| Crystal | Symmetry | Case | Functional | Remark | Formation energy [eV per atom] | measured |
|---|---|---|---|---|---|---|
| In2F3 | C2/m | - | r²SCAN | - | -2.26 | - |
| tetragonal LuFeSi | I4/mmm | - | PET-OMat-S (machine-learned potential) | - | -0.60 | - |
| orthorhombic Cu2ZnGeS4 (copper zinc germanium sulfide) | Ama2 | - | LDA | doubtful: it includes the strain energy of another functional's geometry | -0.53 | - |
| rhombohedral Fe7Co | R-3m | - | PBEsol | - | 0.00 | - |
| monoclinic ZnBi2O4 | C2/m | - | r2SCAN+rVV10 | doubtful: it relaxed to a cell whose proportions differ from the given one's by over 8% | -1.27 | - |
| cubic ZrFePb2O6 | Fm-3m | - | RPA@r2SCAN | - | -1.95 | - |
| orthorhombic Ag2CdGeSeTe3 | Aem2 | ordered, space group Cm, 42% unlike pairs | r²SCAN | - | -0.24 | - |
| Sr2NiO4 | I4/mmm | spins ferromagnetic | r²SCAN | doubtful: it includes the strain energy of another functional's geometry | -2.22 | - |
| orthorhombic TiFe5Co3 | Imm2 | - | SevenNet-l3i5 (machine-learned potential) | - | -0.18 | - |
| tetragonal Cr2Au3Cu | P4/mmm | - | OFR2 | not the ground state; doubtful: it includes the strain energy of another functional's geometry | 0.12 | - |
| orthorhombic Zr2Ti2Ag | Cmmm | - | SOGGA | - | 0.00 | - |
| orthorhombic Mo3Pt4Co | Cmm2 | - | MACE-MPA-0 (machine-learned potential) | - | -0.15 | - |
| orthorhombic Sc8SnPb3N2 | Amm2 | - | PET-OMat-S (machine-learned potential) | - | -0.94 | - |
| Au5Sn | P2/m | - | PBEsol | - | -0.03 | Au5Sn (ζ′, hcp, R32): formation enthalpy -34.8 kJ/mol |
| tetragonal Cu2GeAs2 | I-42d | - | HSE06 | doubtful: it includes the strain energy of another functional's geometry | 0.00 | - |
| tetragonal K2CuAuI6 | I4/mmm | - | LDA | doubtful: it includes the strain energy of another functional's geometry | -0.87 | - |